r2SCAN meta-GGA run on diamond-cubic Ge, Bi at a substitutional site next to S at a substitutional site, at the measured lattice, charge -1, atom: Bi with 4 Ge at 2.71 to 3.17 Å and 1 S at 3.19 Å, part of the defect finished: ground-state q_Bader(Bi) = 0.29 e
r2SCAN meta-GGA run on AlTi2C (space group P6_3/mmc), Bi-on-C substitution finished: QTAIM atomic charge q(Bi) = -0.98 e, local magnetic moment on Bi = 0 μB, Ω_rel = 29.4 Å^3, closest Bi-Ti contact = 2.49 Å, closest Bi-C contact = 3.10 Å